With DFT-LDA, we obtain for B3-type Al0.67Sc0.33N with cation-site occupancies of 2.08% Zn and 2.08% Si (stress-free, one quasi-random Al30Sc16SiZnN48 cell) (remark: not checked against measurements) an a of 4.494 Å. Calculations on an O atom (neighbours Ga at 1.87 Å (which has 4 O), Zn at 1.90 Å (4 O), Zn at 2.03 Å (4 O); 3.64 Å from the defect) at an O vacancy (charge 0; the missing O was bonded to 1 Ga and 2 Zn; nearest metals Zn at 1.3 Å, Ga at 1.6 Å, Zn at 2.2 Å, Zn at 3.4 Å and Ga at 3.4 Å) in amorphous GaZnO_x (Ga/Zn = 1/2) with HSE06 on r2SCAN geometries (remark: such values missed their lab check; a learned potential made the glass) yield a C_Q(¹⁷O) of 4.62 MHz and an EFG asymmetry parameter η of 0.50. Calculations on a surface Zn atom (bonded to 3 O, and to Zn of the adsorbate; 1.4 Å below the adsorbate-free surface's top heavy atom) beside intact adsorbed ZnEt2 on hydroxylated wurtzite ZnO(0001) (5.6 bridging OH/nm²) (coverage 0.92 per nm²) with HSE06 ΔSCF on r2SCAN+rVV10 geometries (remark: its lab check passed, but had no case like this; the slab has an unscreened polarization field; the slab's own field lowers the top's lines by roughly 0.2 eV against the substrate's; at best metastable, as a reacted form is lower; a bond of the surface opens) yield a Zn 2p3/2 binding energy shift relative to the substrate peak of 0.62 eV. Calculations on interstitial Au in Nb2N [P-31m] with PBEsol on r2SCAN geometries (remark: not checked against measurements; a lower, disordered structure isn't counted) yield an Au defect formation energy (reference: elemental bulk Au) of 6.65 eV.